Simulation summary

Sn₃SiGe₄ in P3m1 (biaxially strained by -2.4% in the (112̄0) plane) was studied in optB88-vdW, where its energy relative to the unstrained cell equals 11.33 meV/atom and its mean in-plane stress, positive in tension equals -2.774 GPa.
Within PET-MAD-S 1.6 (machine-learned potential), AlCrTiC in P3̄m1 (+2% biaxial strain in (0001), no Poisson relaxation) is found to have an energy relative to the unstrained cell of 8.548 meV/atom and a mean in-plane stress, positive in tension of 5.419 GPa.
AlInCu₂O₄ in P3̄m1 (biaxially strained by -1.5% in the (101̄0) plane) was studied in PBEsol (remark: doubtful), where its energy relative to the unstrained cell equals 6.351 meV/atom and its mean in-plane stress, positive in tension equals -5.173 GPa.
Within LDA, CuAu-ordered Ga₂SbAs (under +3.38% shear between [110] and [001]) is found to have an energy relative to the unstrained cell of 4.048 meV/atom and a shear stress of 1.536 GPa.
Within LDA, PbCu₂O₂ in C2/c (-2.25% biaxial strain in (010), no Poisson relaxation) is found to have an energy relative to the unstrained cell of 8.593 meV/atom and a mean in-plane stress, positive in tension of -4.617 GPa.
Within EAM (force field), Ni₃PtCo₃Fe in Pmm2 (+2.4% strain along [010], no Poisson relaxation) is found to have an energy relative to the unstrained cell of 5.990 meV/atom and a uniaxial stress, positive in tension of 6.791 GPa.
Al₂Ga₂InP₅ in Imm2 (biaxially strained by -3.6% in the (010) plane) was studied in GFN1-xTB (tight binding), where its energy relative to the unstrained cell equals 26.11 meV/atom and its mean in-plane stress, positive in tension equals -5.224 GPa.
Within r2SCAN, TaNbP2 in Imm2 (+1.2% biaxial strain in the (010) plane) is found to have an energy relative to the unstrained cell of 4.413 meV/atom and a mean in-plane stress, positive in tension of 3.974 GPa.